Calculated properties

MACE-MPA-0 (machine-learned potential) run on GaInPAs (R3m), -1.5% biaxial strain in the (0001) plane (remark: without LO-TO splitting) finished: highest-frequency Γ mode without LO–TO splitting = 334 cm⁻¹
GGA-PBEsol run on NaIO2F2 (Cmcm), +2.4% biaxial strain in the (010) plane (remark: without LO-TO splitting) finished: highest-frequency Γ mode without LO–TO splitting = 832 cm⁻¹